Formula  Space group  Case  Method  Remark  Result
orthorhombic BaPdZn2 (001) surface  Cmcm  3.8 Å thick film  r²SCAN+SOC  -  calculated bandgap energy 0.0 eV
tetragonal Ti3Fe2Al  P4/mmm  -  mBEEF  doubtful: a missing or small moment may come from starting with too little spin, or none  electronic density of states near the Fermi level (within about 0.4 eV) 0.667 states/eV per atom